DFT results

diamond (C), substitutional In, charge -1 | r2SCAN meta-GGA | separation between the indium atom and each of its 4 nearest carbon atoms: 1.90 angstrom | In–C stretching force constant for the 4 nearest C neighbors: 29.3 eV/Å²